Calculated properties

When NiAuBi2 [P-3m1, no. 164] is calculated with DFT (LDA), the DOS within ~0.2 eV of EF is 0.486 states/eV per atom.